{"formula": "amorphous SiO2 with 4.1×10¹⁴ OH/cm²", "case": "reaction [CHO2]* + HfCl4 → Cl* + [CHO2]HfCl3 at a full inhibitor layer of HCOOH (bound by HCOOH + OH* → CHO2* + H2O; 4.1 per nm²), less one molecule per cell,, 1.45 nm² periodic slab, gas held at 10 Pa", "xc": "transition-state theory on optB88-vdW//r2SCAN+rVV10", "remark": "not checked against measurements; an unconfirmed saddle; one patch of a glass that a learned potential made; the slab has a lower form; with estimated vibrations", "log10 of net reaction events per site per second at 150 °C, disregarding competing reactions": 2.3, "log10 of net reaction events per site per second at 250 °C, disregarding competing reactions": 2.5, "log10 of net reaction events per site per second at 350 °C, disregarding competing reactions": 2.2}